Calculations on the initial uptake of bis(cyclopentadienyl)dimethylhafnium after the inhibitor butanal (100 Pa; a full layer wherever it stays) on bare W(110) vs. amorphous Si3N4 (4.3 nm⁻² NH2, 4.3 nm⁻² NH) (10 Pa precursor partial pressure) with transition-state theory on optB88-vdW//r²SCAN+rVV10 (no better than guessing on published processes) (remark: r2SCAN+rVV10 missed its lab check on sticking probabilities; first steps on ideal surfaces, not a film's selectivity; one patch of a glass that a learned potential made; the slab has a lower form; this approach missed its lab check on selectivity; uptake on W(110) is rough) yield a log10 of the W(110)/Si3N4 uptake rate ratio at 150 °C of 3.8 and a log10 of the W(110)/Si3N4 uptake rate ratio at 250 °C of 3.2.